Computed values

TiCr$_{2}$MnO$_{8}$ in Cm, No. 8 by GGA-PBEsol => largest spin moment on one atom 2.476 μB
InPtAu$_{6}$ in I4/mmm, No. 139 by GGA-PBEsol => density of states within about 0.2 eV of the Fermi level 0.306 states/eV per atom
SrSb$_{4}$ in P2$_{1}$/c, No. 14 by HSE03 => calculated smallest direct gap 0.868 eV
Pd$_{5}$SnP in P4/mmm, No. 123 by LAK => volume 16.6 Å³ per atom